Simulation summary

When the (110) surface of Au2PbP2 (space group Cmcm) (6.4 Å film) is calculated with LDA, the work function is 4.8 eV.